Simulation summary

At the r2SCAN level, rhombohedral Ni$_{2}$NbScGe$_{2}$ [#160] shows an elastic shear modulus of 88 GPa and a Young's modulus E of 221 GPa.
At the r²SCAN+rVV10 level, hexagonal Sn$_{3}$Hf$_{5}$ [#193] shows a second-highest principal plasma energy divided by the highest of 0.65, a planar-surface α$_{s}$ of 48 %, a luminous transmittance in daylight (10 nm film) of 20 %, a plasmonic figure of merit −ε′/ε″ at 633 nm of 0.00, a reflectance at 633 nm of 53 % and an absolute reflectance anisotropy between polarizations at 633 nm of 10 points.
According to r2SCAN, the (110) surface of antiperovskite InSc$_{3}$C [#221] has a WF of 2.44 eV.
According to r²SCAN+U, monoclinic MnCuO$_{2}$ [#12] has a calculated Kane energy E$_{P}$ of the lowest direct interband transition of 0.25 eV, a calculated offset of the absorption edge above E$_{g}$ of 0.30 eV, a 589 nm birefringence of 1.178 and a refractive index at 589 nm of 2.89.
According to r2SCAN, the (10-1) surface of Sc3CuGe3 [C2/m] has a surface formation energy of 1.39 J/m2.
At the r2SCAN level, InNbS2 [P-6m2] shows a heat of formation of -1.04 eV atom⁻¹.
According to r2SCAN, the (210) surface of cubic InNb$_{6}$Sb [#200] has a surface formation energy of 2.02 J/m2.
At the r²SCAN+rVV10 level, the (13$\bar{1}$) surface of monoclinic InHg$_{8}$ [#12] shows a WF of 4.37 eV.
At the r²SCAN+rVV10 level, the (110) surface of Ca5Ga2As6 [Pbam] (another cut) (remark: may be polar) shows a surface formation energy of 0.92 J/m2.
According to phonons alone in r²SCAN, at 300 K, rhombohedral Cd$_{2}$NaCs [#160] has a conduction-electron mean free path at 300 K calculated with r2SCAN plus any correction for spin-orbit interaction of 5.7 nm and a resistivity due to phonon scattering at 300 K, calculated with the r2SCAN functional and any correction for spin-orbit interaction of 39.35 μΩ-cm.
According to r²SCAN+rVV10, BaCu4As2 [R-3m] has a theoretical density of 7.30 g/cm^3, an E$_{hull}$ (compound itself excluded from the hull) of 47 meV atom⁻¹, an energy of cohesion of 3.96 eV atom⁻¹ and a Fermi-level density of states of 0.24 per eV per atom.
According to r²SCAN+rVV10, the (102) surface of orthorhombic FeMn$_{3}$ [#47] has a surface formation energy of 2.19 J/m2.
At the r²SCAN+rVV10 level, tetragonal InCs$_{2}$Br$_{5}$ [#107] shows a theoretical density of 4.04 g/cm^3, an E$_{hull}$ (compound itself excluded from the hull) of 41 meV atom⁻¹ and an energy of cohesion of 3.00 eV atom⁻¹.
According to r2SCAN, MgC4N2H4Cl2 [Cmmm] has a mean atomic volume of 12.3 Å^3/atom.
According to HSE06, Ga2Si2O7 [C2/c] has a heat of formation of -2.45 eV atom⁻¹.
At the r²SCAN+U level, the (211) surface of tetragonal CdCu$_{2}$O$_{4}$ [#88] (remark: may be polar) shows a surface formation energy of 1.35 J/m2.
According to phonons at Γ and the response to a field (r²SCAN+rVV10), TaI4 [C2/m] has an AMSET input static dielectric constant ε$_{0}$ of 8.7 and an effective polar phonon energy of 16 meV.
At the r2SCAN level, orthorhombic Zn$_{2}$BaAs$_{2}$ shows a compression modulus of 59 GPa.
At the r²SCAN+rVV10 level, orthorhombic Sn$_{2}$NiSc$_{3}$ [#62] (remark: the magnetic order is undecided) shows a highest magnetic moment on any atom of 0.17 μB, a μ$_{0M}$ of 0.06 T, a spin polarization ratio at the Fermi energy (absolute value) of 6 % and an E(lowest non-FM order) − E(FM) of 1 meV per magnetic atom.
According to r2SCAN, the (110) surface of TaNbCu2Al2 [Amm2] has a surface formation energy of 2.50 J/m2.
According to AMSET without the carriers' screening of phonons (r²SCAN's bands fitted to HSE06's, with spin-orbit coupling), trigonal ULu$_{2}$O$_{6}$ [#150] (temperature: 900, bands: hse06, carriers: electrons, doping: 19) has an electron mobility at 900 K (AMSET) of 0.0 cm² V⁻¹ s⁻¹, an electron mobility μ$_{e}$ at 900 K along the second-highest-mobility axis (AMSET) of 0.0 cm² V⁻¹ s⁻¹, a fraction of electron scattering due to polar phonons in the pure crystal at 900 K of 8 %, an electron POP scattering rate at 900 K (undoped crystal) of 3.1 per ps, an electron drift mobility μ computed using AMSET at a carrier density of 10¹⁹ cm⁻³ and 900 K of 0.0 cm² V⁻¹ s⁻¹ and an n-type electrical conductivity from AMSET at a carrier density of 10¹⁹ cm⁻³ and T = 900 K of 0.00 S/cm.
According to r²SCAN, from the optical spectrum, Fe7Ni [Im-3m] has a Drude plasma energy ħω_p of 5.89 eV.
According to r2SCAN, ZnAl2GeN4 [Pmn21] has a calculated minimum direct band gap of 3.49 eV.
At the r2SCAN level, rhombohedral CuGePS [#160] shows a width of the photon-energy range with indefinite permittivity of 0.00 eV, a metric chroma (C*) of 5, a L* of 64, a colour coordinate a* of -1, a CIELAB b* of -5 and a planar-surface α$_{s}$ of 66 %.
According to r2SCAN, the (011) surface of orthorhombic YLi$_{5}$S$_{4}$ [#71] has a surface formation energy of 0.34 J/m2.
According to strained cells' stresses (r²SCAN), trigonal Bi$_{2}$Mg$_{2}$Ca [#164] has a longitudinal elastic stiffness given to AMSET of 74 GPa.
According to r²SCAN+rVV10, the (101) surface of MnP-type PdGe [#62] has a surface formation energy of 1.46 J/m2.
At the r2SCAN level, hexagonal Rh$_{6}$YP$_{4}$ [#174] shows a width of the photon-energy range with indefinite permittivity of 0.00 eV, a metric chroma (C*) of 1, a L* of 76, a colour coordinate a* of -1, a CIELAB b* of 0.0 and a minimum principal-axis plasma energy ħω_p,min of 1.54 eV.
According to r2SCAN, tetragonal Ni$_{9}$Mn$_{2}$Nb [#123] has a heat of formation of -0.21 eV atom⁻¹.
At the HSE06 level, triclinic MoSc$_{3}$N$_{4}$ [#2] shows a magnetic moment per atom of 0.00 Bohr magnetons per atom.
According to r²SCANh, hexagonal Ga$_{2}$BP$_{3}$O$_{12}$ [#176] has a static dielectric constant ε$_{0}$ of 6.4.
At the r2SCAN level, the (001) surface of tetragonal In$_{3}$AgP$_{2}$Se$_{2}$ [#115] shows an ionisation energy of 5.95 eV.